Simulation summary

A Li interstitial next to an O interstitial in c-Si (Cs-symmetric defect, net charge +1) was studied in RPBE at r2SCAN's lattice, where its mean distance from O to 2 Si neighbours (for the defect's O, 64-site cell, one k-point) equals 1.660 Å and its bond length Li-O (at the defect, 64-site cell, one k-point) equals 1.870 Å.
Mg replacing Si next to O replacing N in β-Si3N4 (Cs-symmetric defect, net charge -1) was studied in RPBE at r2SCAN's lattice, where its mean distance from O to 2 Si neighbours (for the defect's O) equals 1.691 Å.